crystal; symmetry; theory; result
La11Zn4In9; Cmmm; r2SCAN; "field gradient Vzz (Zn) -1.41 ×10²¹ V/m²; field gradient's asymmetry (Zn) 0.72; quadrupole coupling size (Zn) 4.16 MHz; highest NQR line (Zn) 1.15 MHz"
VNi7; No. 225; r2SCAN; field gradient Vzz (V) 0.00 ×10²¹ V/m²
Sr2ZnBiN; P4/mmm; r2SCAN; "field gradient Vzz (Sr) -8.12 ×10²¹ V/m²; field gradient's asymmetry (Sr) 0.59; quadrupole coupling size (Sr) 59.9 MHz; highest NQR line (Sr) 9.69 MHz; field gradient Vzz (Zn) -14.4 ×10²¹ V/m²; field gradient's asymmetry (Zn) 0.00"
BaCaSn2; Cmcm; r2SCAN; "field gradient Vzz (Ba) 10.2 ×10²¹ V/m²; field gradient's asymmetry (Ba) 0.03; quadrupole coupling size (Ba) 58.1 MHz; highest NQR line (Ba) 29.0 MHz; field gradient Vzz (Ca) -0.90 ×10²¹ V/m²; field gradient's asymmetry (Ca) 0.34"
V5Mo2Cr2; No. 2; r2SCAN; "field gradient Vzz (Mo) -2.70 ×10²¹ V/m²; field gradient's asymmetry (Mo) 0.25; quadrupole coupling size (Mo) 1.44 MHz; highest NQR line (Mo) 0.426 MHz; field gradient Vzz (Cr) -0.38 ×10²¹ V/m²; field gradient's asymmetry (Cr) 0.68"
GeS; Imm2; r2SCAN+rVV10; "field gradient Vzz (Ge) -9.42 ×10²¹ V/m²; field gradient's asymmetry (Ge) 0.09; quadrupole coupling size (Ge) 44.7 MHz; highest NQR line (Ge) 7.44 MHz; field gradient Vzz (S) -6.54 ×10²¹ V/m²; field gradient's asymmetry (S) 0.20"
BaLa4Mg5; No. 123; r2SCAN; "field gradient Vzz (Ba) -9.26 ×10²¹ V/m²; field gradient's asymmetry (Ba) 0.00; quadrupole coupling size (Ba) 52.8 MHz; highest NQR line (Ba) 26.4 MHz"
BaAgTaS4; No. 11; r2SCAN+rVV10; "field gradient Vzz (Ta) -14.4 ×10²¹ V/m²; field gradient's asymmetry (Ta) 0.11; quadrupole coupling size (Ta) 1105 MHz; highest NQR line (Ta) 236 MHz"
C7H12INO; No. 2; r2SCAN+rVV10; "field gradient Vzz (O) -13.4 ×10²¹ V/m²; field gradient's asymmetry (O) 0.49; quadrupole coupling size (O) 8.27 MHz; highest NQR line (O) 2.38 MHz; field gradient Vzz (N) -6.81 ×10²¹ V/m²; field gradient's asymmetry (N) 0.42"
Fe3Rh4Zn; Pmmm; r2SCAN; "field gradient Vzz (Zn) -1.21 ×10²¹ V/m²; field gradient's asymmetry (Zn) 0.23; quadrupole coupling size (Zn) 3.56 MHz; highest NQR line (Zn) 1.06 MHz"
CaHf3Zr2N6; No. 12; r2SCAN; "field gradient Vzz (Ca) -1.10 ×10²¹ V/m²; field gradient's asymmetry (Ca) 0.27; quadrupole coupling size (Ca) 1.09 MHz; highest NQR line (Ca) 0.231 MHz; field gradient Vzz (Zr) -1.40 ×10²¹ V/m²; field gradient's asymmetry (Zr) 0.25"
ZrMn6Ge5Sb; No. 187; r2SCAN; "field gradient Vzz (Zr) -1.75 ×10²¹ V/m²; field gradient's asymmetry (Zr) 0.00; quadrupole coupling size (Zr) 7.46 MHz; highest NQR line (Zr) 2.24 MHz; field gradient Vzz (Mn) -4.23 ×10²¹ V/m²; field gradient's asymmetry (Mn) 0.21"
W2Cu3Ga8; I-43d; r2SCAN; "field gradient Vzz (W) -2.32 ×10²¹ V/m²; field gradient's asymmetry (W) 0.00; field gradient Vzz (Cu) -7.05 ×10²¹ V/m²; field gradient's asymmetry (Cu) 0.07; quadrupole coupling size (Cu) 37.5 MHz; highest NQR line (Cu) 18.8 MHz"
TlSO2Cl; No. 4; r2SCAN+rVV10; "field gradient Vzz (Tl) 5.68 ×10²¹ V/m²; field gradient's asymmetry (Tl) 0.69; field gradient Vzz (S) -17.4 ×10²¹ V/m²; field gradient's asymmetry (S) 0.61; quadrupole coupling size (S) 29.3 MHz; highest NQR line (S) 15.5 MHz"
Hg2CdMnO6; P-1; r2SCAN+U; "field gradient Vzz (Cd) -4.49 ×10²¹ V/m²; field gradient's asymmetry (Cd) 0.77; field gradient Vzz (Mn) 8.66 ×10²¹ V/m²; field gradient's asymmetry (Mn) 0.22; quadrupole coupling size (Mn) 69.1 MHz; highest NQR line (Mn) 20.5 MHz"
C6H8CdN10O4; No. 15; r2SCAN+rVV10; "field gradient Vzz (Cd) 7.72 ×10²¹ V/m²; field gradient's asymmetry (Cd) 0.64"
KRaGdWO6; No. 216; r2SCAN; "field gradient Vzz (K) 0.00 ×10²¹ V/m²; field gradient Vzz (Ra) 0.00 ×10²¹ V/m²; field gradient Vzz (Gd) 0.00 ×10²¹ V/m²; field gradient Vzz (W) 0.00 ×10²¹ V/m²; field gradient Vzz (O) -1.17 ×10²¹ V/m²; field gradient's asymmetry (O) 0.44"
SrCaHgP2; No. 36; r2SCAN+rVV10; "field gradient Vzz (Sr) 3.80 ×10²¹ V/m²; field gradient's asymmetry (Sr) 0.04; quadrupole coupling size (Sr) 28.0 MHz; highest NQR line (Sr) 4.67 MHz; field gradient Vzz (Ca) 1.18 ×10²¹ V/m²; field gradient's asymmetry (Ca) 0.28"
LaPdScS3; No. 11; r2SCAN; "field gradient Vzz (La) 7.16 ×10²¹ V/m²; field gradient's asymmetry (La) 0.20; quadrupole coupling size (La) 35.7 MHz; highest NQR line (La) 7.61 MHz; field gradient Vzz (Sc) -2.18 ×10²¹ V/m²; field gradient's asymmetry (Sc) 0.60"
Ba3LaLuS6; R-3c; r2SCAN+rVV10; "field gradient Vzz (S) -0.93 ×10²¹ V/m²; field gradient's asymmetry (S) 0.90; quadrupole coupling size (S) 1.55 MHz; highest NQR line (S) 0.877 MHz"
BaCa2Ag2Sn2; No. 166; r2SCAN; "field gradient Vzz (Ba) -1.10 ×10²¹ V/m²; field gradient's asymmetry (Ba) 0.00; quadrupole coupling size (Ba) 6.27 MHz; highest NQR line (Ba) 3.14 MHz; field gradient Vzz (Ca) 0.88 ×10²¹ V/m²; field gradient's asymmetry (Ca) 0.00"
C18H15NO5; No. 9; r2SCAN+rVV10; "field gradient Vzz (N) -9.89 ×10²¹ V/m²; field gradient's asymmetry (N) 0.26; quadrupole coupling size (N) 4.89 MHz; highest NQR line (N) 3.98 MHz"
ZnGa2Bi2; P4/mbm; r2SCAN; "field gradient Vzz (Zn) 7.90 ×10²¹ V/m²; field gradient's asymmetry (Zn) 0.00; quadrupole coupling size (Zn) 23.3 MHz; highest NQR line (Zn) 6.99 MHz; field gradient Vzz (Ga) 3.91 ×10²¹ V/m²; field gradient's asymmetry (Ga) 0.56"
TlY(AsO4)2; No. 119; r2SCAN; "field gradient Vzz (Tl) -4.09 ×10²¹ V/m²; field gradient's asymmetry (Tl) 0.00; field gradient Vzz (Y) -2.00 ×10²¹ V/m²; field gradient's asymmetry (Y) 0.00"